Computed values

Crystal & Space group & Functional & avg. distance from Au to its 4 NNs [angstrom] \\
\hline
Ag$_3$AuCd$_2$O$_8$ & P-1 & hybrid DFT (HSE06) & 1.981 \\